Calculated properties

According to hybrid DFT (HSE06), Tl2CdGeTe4 [#121] has a theoretical band-gap energy of 0.9 eV.
At the r2SCAN+rVV10 level, KLi2Al3AsP3 [#44] shows a theoretical band-gap energy of 0.5 eV.
At the hybrid DFT (HSE06) level, VGa3Sb4 [#215] shows a theoretical band-gap energy of 1.3 eV.
According to hybrid DFT (HSE06), Cs4GeTe4 [#218] has a theoretical band-gap energy of 2.4 eV.